According to r2SCAN+rVV10, monoclinic SrAg2SnSe2S2 (C2) has a field gradient Vzz (Sn) of 1.81 ×10²¹ V/m², a field gradient's asymmetry (Sn) of 0.10, a field gradient Vzz (Se) of 25.8 ×10²¹ V/m², a field gradient's asymmetry (Se) of 0.67, a field gradient Vzz (S) of 11.2 ×10²¹ V/m² and a field gradient's asymmetry (S) of 0.64.